Calculated properties

Task: estimate the RPBE result for Ta substituting for Ni at the Σ9 (221)[1-10] symmetric tilt grain boundary in CsCl-type NiAl (one solute atom per 0.74 nm²) (remark: not checked against measurements; may depend strongly on the coverage; the cut leaves faces that lie above the crystal's plain ones).
Answer: Rice-Wang strengthening energy per solute atom (positive = strengthening, negative = embrittling), solute in its most stable site on either fracture surface -0.60 eV